| Compound | Space group | Functional | Remark | Result |
|---|---|---|---|---|
| VFeCu | Cmcm | r²SCAN | - | 400–700 nm absorption cross section per volume of a sphere in water in the small-particle limit 12 μm²/μm³; 700–1350 nm absorption cross section per volume of a sphere in water in the small-particle limit 5.1 μm²/μm³ |
| CsRbTiS3 | C2/m | r2SCAN+rVV10 | - | shear modulus μ 8.6 GPa; E-modulus 22.6 GPa; Poisson's coefficient ν 0.31; calculated density 3.10 g/cm³; bulk modulus under hydrostatic loading 19.3 GPa; universal anisotropy 2.1 |
| AuRhCl4 | C2/c | r2SCAN+rVV10 shifted to the HSE06 gap | - | photon energy hν at the 1 per micron onset of direct absorption 3.25 eV; computed optical absorption onset relative to Eg 0.11 eV; photon energy hν at the 10 per micron onset of direct absorption 3.32 eV; direct contribution to the absorption coefficient at 589 nm 0.00 per μm; ideal solar conversion efficiency of a 0.5 micron thick PV cell without phonon-assisted absorption 2.4 % |
| CaV5O7 | P21/c | r2SCAN+U | - | K/G 2.54; longitudinal speed of sound 7.40 km s⁻¹; shear wave velocity 3.76 km s⁻¹; average acoustic velocity 4.21 km s⁻¹; Debye temperature θD 575 K; κ_min 1.7 W/m-K |
| NaCa2CrCl8 | P2/m | HSE06 | - | computed Eg^dir 3.78 eV |
| Sn2TaSe6 | C2/m | r2SCAN+rVV10 | - | Sn 5s PDOS per atom integrated over occupied states 1.4; tin 5s band centre (filled states only, Fermi level at zero) -7.88 eV; Sn 5p PDOS per atom integrated over occupied states 2.0; Ta 5d PDOS per atom integrated over occupied states 3.6; Se 4p PDOS per atom integrated over occupied states 4.4; selenium 4p band centre (filled states only, Fermi level at zero) -3.04 eV |
| Sc4NiAu3 | P4/mmm | r²SCAN | - | N(EF) 0.63 per eV per atom |
| RbGdS2 | R-3m | r2SCAN+rVV10 | - | total magnetic moment per atom 0.00 μB per atom |
| Hf5Ti | P-62m | r²SCAN | metallic, and in good metals electrons carry most of the heat | K/G 1.90; longitudinal speed of sound 3.94 km s⁻¹; shear wave velocity 2.19 km s⁻¹; average acoustic velocity 2.44 km s⁻¹; Debye temperature θD 261 K; κ_min 0.60 W/m-K |
| Sr2Ni2Zn3 | C2/m | r²SCAN | - | ρλ figure of merit along the worst transport axis 26.1 ×10⁻¹⁶ Ω m² |
| Pd31Si12 | P321 | r²SCAN | - | average atomic basin volume of palladium from Bader analysis 15.6 Å3; average atomic basin volume of silicon from Bader analysis 10.7 Å3 |
| La3Hf2N6 | I4/mmm | r²SCAN | - | 400–700 nm absorption cross section per volume of a sphere in water in the small-particle limit 4.5 μm²/μm³; 700–1350 nm absorption cross section per volume of a sphere in water in the small-particle limit 4.2 μm²/μm³ |
| Ca5SiO4(AsO4)2 | P212121 | r²SCAN | - | electric field gradient Vzz at Si 1.10 ×10²¹ V/m²; EFG asymmetry parameter η at the Si site 0.97 |
| NiRhPdPt | I-4m2 | r²SCAN | - | shear modulus μ 94.0 GPa; E-modulus 247 GPa; Poisson's coefficient ν 0.31; calculated density 13.9 g/cm³; bulk modulus under hydrostatic loading 222 GPa; universal anisotropy 0.82 |
| Au8In3 | C2/m | r²SCAN | - | ΔEf -0.14 eV/atom |
| AuGaS2 | R-3m | r2SCAN with spin–orbit coupling | - | bandgap (r2SCAN, SOC included) 0.94 eV |
| BaN2F | Pmmn | r²SCAN | - | ΔEf -1.76 eV/atom |
| Mo6PtGe | Pm-3 | r²SCAN | - | shear modulus μ 120 GPa; E-modulus 313 GPa; Poisson's coefficient ν 0.31; calculated density 11.5 g/cm³; bulk modulus under hydrostatic loading 269 GPa; universal anisotropy 0.60 |
| Ba2ZnZrTe5 | Cmc21 | r2SCAN+rVV10 | - | Ba 5p PDOS per atom integrated over occupied states 6.0; occupied Ba 5p band center relative to the valence band maximum -13.11 eV; Zn 3d PDOS per atom integrated over occupied states 10; occupied Zn 3d band center relative to the valence band maximum -6.85 eV; Zr 4d PDOS per atom integrated over occupied states 2.7; Te 5s PDOS per atom integrated over occupied states 1.8 |
| CaAgZn | Imm2 | r²SCAN | - | free-carrier plasma frequency 4.84 eV; root-mean-square Fermi velocity 5.91 ×10⁵ m/s; electrical resistivity times electron MFP 13.9 ×10⁻¹⁶ Ω m²; min. plasma freq. 4.23 eV; maximum plasma frequency 5.88 eV; product of bulk resistivity and mean free path (ρ0λ) along the optimal axis 10.3 ×10⁻¹⁶ Ω m² |
| Ca5V3O12F | P-1 | r²SCAN | - | electric field gradient Vzz at F -2.41 ×10²¹ V/m²; EFG asymmetry parameter η at the F site 0.02 |
| TlPt(SO4)2 | C2/m | r2SCAN shifted to the HSE06 gap | - | photon energy hν at the 1 per micron onset of direct absorption 2.92 eV; computed optical absorption onset relative to Eg 0.15 eV; photon energy hν at the 10 per micron onset of direct absorption 2.96 eV; direct contribution to the absorption coefficient at 589 nm 0.00 per μm; ideal solar conversion efficiency of a 0.5 micron thick PV cell without phonon-assisted absorption 4.4 % |
| LaRh2GeSi | I4mm | r²SCAN | - | N(EF) 0.49 per eV per atom |
| LiNpZrSe4 | Imma | r2SCAN+rVV10 | - | electric field gradient Vzz at Li 0.01 ×10²¹ V/m²; electric field gradient Vzz at Zr -3.55 ×10²¹ V/m²; EFG asymmetry parameter η at the Zr site 0.68; Zr quadrupolar coupling constant CQ (absolute value) 15.1 MHz; Zr NQR frequency ν_NQR (highest line) 4.21 MHz |